Simulation summary

[r2SCAN+U] GeO2 in C2/m: density = 5.93 g/cm³, energy above competing phases = 46 meV/atom; vs measured: GeO2 (phase not stated): density 4.228 g/cm³ (298 K)
[r2SCAN] SrAu2In2 in P4/nmm, neutral Au-site vacancy, Au-rich: formation energy = 0.85 eV
[HSE06] BeZn7In8P8S8 in P1: calculated band gap with spin-orbit coupling = 1.67 eV, density = 4.31 g/cm³, energy above competing phases = 86 meV/atom
[r2SCAN] Li4MnNb2WO12 in P1: largest atomic moment = 2.48 μB, magnetisation = 0.00 T, lead of parallel spins over the best other order = -6 meV per magnetic atom